DFT results

We ran r2SCAN+rVV10 on the etch step (*O)3Si(OH) + H2O(g) → (*O)2Si(OH)2 + *OH (H2O breaking the Si-O back bond) on trimethylsilylated amorphous SiO2 (2.1 OSi(CH3)3 nm⁻², 2.1 OH nm⁻²) (at the Si atom initially coordinated to four O atoms at 1.60, 1.61, 1.62 and 1.65 Å, breaking the 1.65 Å bond, 1.45 nm² supercell) (remark: one patch of a glass that a learned potential made; one site of one small amorphous model) and found that its slab HOMO energy vs. vacuum before the reaction step is -7.00 eV, its pre-reaction lowest unoccupied energy level of the slab with respect to vacuum is -1.40 eV and its Δμ⊥ per cell (initial surface → TS, outward positive) is 0.68 e Å. We ran r2SCAN on r2SCAN+rVV10 geometries on an Al atom (in C2H6Al; bonded to 2 C, and to 2 Ru of the surface) of reacted AlHMe2 (split into C2H6Al (on Ru) and H (on Ru)) on clean RuAl(110) (adsorption density 1.00 nm⁻²) (remark: other products may be lower) and found that its net Bader charge of the aluminum atom in the ground state is 1.99 e, its q_Bader(Al) with the core hole (hole charge included) is 1.09 e and its Bader electron gain ΔN of the adsorbate in response to core ionization (overestimates the transferred charge) is 1.63. When an H atom (of a hydroxyl; nearest O at 1.002 and 1.64 Å; its O has Ga at 2.02 Å (which has 5 O), In at 2.18 Å (5 O)) at interstitial H (charge -1; as a hydroxyl; nearest metals Ga at 2.5 Å, In at 2.6 Å, In at 2.9 Å, Ga at 2.9 Å and In at 3.0 Å) in amorphous InGaZnO4 of low density (5.24 g/cm³) is calculated with LAK on r2SCAN geometries (remark: such values missed their lab check, which had only other elements; a learned potential made the glass; metals trap two of the electrons, and in HSE06 such forms are almost never as stable as charge +1; includes a lasting rearrangement of the glass), the ²H C_Q is 0.187 MHz and the EFG asymmetry parameter η is 0.06. When a surface Rh atom (bonded to 9 Rh, and to 2 C of the adsorbate; 0.2 Å above the adsorbate-free surface's top heavy atom) beside intact adsorbed hexafluoroacetylacetone (enol) on Rh(111) (clean surface) (adsorption density 1.01 nm⁻²) is calculated with PBEsol ΔSCF on r2SCAN+rVV10 geometries (remark: its lab check passed, but had no case like this), the binding energy Eb of the rhodium 3d5/2 level with respect to the Fermi energy after calibration to one experimental line is 307.24 eV and the Rh 3d5/2 CLS relative to the substrate component is 0.02 eV. We ran rev-vdW-DF2//r2SCAN+rVV10 on the reaction O(surface) + 1/2 S2(g) → S(surface) + 1/2 O2(g) on initially bare wurtzite ZnO(10-10) with 4.5 O per 100 Å² replaced by S (simulation cell with a 1.34 nm² cross-section parallel to the surface) (remark: not checked against measurements) and found that its cumulative average reaction energy up to this coverage, starting from zero is 0.66 eV. When Ru_Hf in monoclinic hafnium(IV) oxide (spin-polarized, total moment 2 μB at charge state +2 and 3 μB at charge state +1) is calculated with DD-r2SCAN (remark: a lower electronic state was found; from an extrapolated curve; such values missed their lab check), the relaxation energy in charge state +2, from the equilibrium geometry of charge state +1 is 1.12 eV and the Huang–Rhys factor on the q = +2 potential energy surface, starting from the q = +1 structure is 30. We ran r²SCAN on normal-density amorphous SiO2 prepared by bond switching with a single Ca interstitial (charge state q = +2, lowest-energy site per supercell, averaged over supercells) (remark: this method missed its lab check; the glass is a bond-switching model) and found that its nearest-neighbor distance of Ca is 2.37 Å. When a Ga atom (neighbours O at 1.79, 1.86, 1.86 and 1.89 Å; nearest metal Ga at 3.10 Å; 3.91 Å from the defect) at an O vacancy (charge +1; the missing O was bonded to 3 Ga; nearest metals Ga at 1.6 Å, Ga at 1.9 Å, Ga at 2.2 Å, In at 3.2 Å and Ga at 3.7 Å) in amorphous In-Ga oxide (In:Ga = 1:2) is calculated with LAK on r2SCAN geometries (remark: not checked against measurements; a learned potential made the glass; the isotropic part lacks core polarization; this form is never the stable one in HSE06), the isotropic ⁶⁹Ga hyperfine interaction A_iso is 75.1 MHz, the ⁶⁹Ga hyperfine tensor eigenvalue closest to zero is 71.9 MHz, the ⁶⁹Ga hyperfine principal value (intermediate in magnitude) is 72.1 MHz and the largest-magnitude ⁶⁹Ga A-tensor principal component is 81.4 MHz. When an O atom (bonded to 2 H, and to Mo of the surface) of intact adsorbed H2O on O(2×1)/Mo(110) with threefold-hollow adsorption at θ_O = 0.5 (adsorption density 0.89 nm⁻²) is calculated with PBEsol ΔSCF on r2SCAN+rVV10 geometries, the binding energy Eb of the oxygen 1s level with respect to the Fermi energy after calibration to one experimental line is 533.81 eV. When S on the Ni site at the (111) twin boundary in MnP-type NiSi (one impurity atom per 1.14 nm²) is calculated with RPBE (remark: not checked against measurements), the lowest segregation energy, referenced to a substitutional site in bulk NiSi (negative values favour segregation) is -1.45 eV. When dissociation of adsorbed CH3CH2CH into CH3CH2C* and H* on Si-terminated TaSi2(10-12) is calculated with r2SCAN+rVV10//rev-vdW-DF2 (remark: not checked against measurements), the reaction energy with each species adsorbed separately is -0.27 eV. When CH3CHC(O)CHCCHCHCH* + O* -> CH3CHC(O)CHCCHCHC* + OH* on Ru (0001) is calculated with harmonic transition-state theory on optB88-vdW//rev-vdW-DF2 (remark: the same calculation in rev-vdW-DF2 missed its lab check on barriers), the common logarithm of the rate constant of the forward reaction in s⁻¹ per site, at 200 °C and unit coverages is -1.7, the common logarithm of the rate constant of the forward reaction in s⁻¹ per site, at 300 °C and unit coverages is 0.9, the common logarithm of the rate constant of the forward reaction in s⁻¹ per site, at 400 °C and unit coverages is 2.8 and the log₁₀(k_−1/s⁻¹), reverse step, per site with θ = 1 for each reacting adsorbate, T = 300 °C is 4.1.